Computed values

A 2D form of CdI2 was studied in DFT-PBEsol, where its electron affinity χ equals 3.9 eV. Within DFT-PBEsol, a 2D form of HfSnS4 (+3% uniaxial strain along a shortest lattice vector) is found to have an electron affinity χ of 6.2 eV. Within RPBE+D3, a sheet of Bi2Te3 is found to have an electron affinity χ of 4.2 eV. A 2D form of InSbTe3 (-0.75% biaxial strain in its plane) was studied in DFT-PBEsol (remark: doubtful), where its electron affinity χ equals 4.5 eV. A 2D form of WTe2 was studied in DFT-PBEsol, where its electron affinity χ equals 3.5 eV. A 2D form of WSeTe (+4.8% biaxial strain in its plane) was studied in DFT (LDA) (remark: doubtful), where its electron affinity χ equals 4.7 eV. A sheet of GeSSe was studied in DFT-PBE (remark: doubtful), where its electron affinity χ equals 5.9 eV. Within HSE06@PBE, a 2D form of Mo2SeS3 (-1.2% uniaxial strain along a shortest lattice vector) (remark: doubtful) is found to have an electron affinity χ of 3.3 eV. A 2D form of WSSe (+1.5% uniaxial strain along a shortest lattice vector) was studied in DFT-PBEsol (remark: doubtful), where its electron affinity χ equals 3.4 eV. Within DFT-PBEsol, a 2D form of CdCl2 (+1% uniaxial strain in its plane, at right angles to a shortest lattice vector) is found to have an electron affinity χ of 3.9 eV. Within DFT-r2SCAN, a 2D form of Ti2S3Se (on the lattice of Hf2S3Se) is found to have an electron affinity χ of 5.6 eV. A sheet of Sc2Sb4Te9 was studied in HSEsol, where its electron affinity χ equals 4.1 eV.